Computed values

- non-crystalline SiO2 with 4.1 surface OH groups per square nanometer, reaction O-[C2H6ClSi]* + MoCl5 → O-MoCl4* + [C2H6ClSi]Cl at a full inhibitor layer of dichlorodimethylsilane (bound by SiMe2Cl2 + H* → SiC2H6Cl* + HCl; 2.8 per nm²), 1.45 nm² surface unit cell: optB88-vdW//r2SCAN+rVV10 (remark: not checked against measurements; an unconfirmed saddle; one patch of a glass that a learned potential made; the slab has a lower form) energy of the transition state with respect to the separated reactants 1.77 eV, activation energy Ea referenced to the adsorbed state 2.45 eV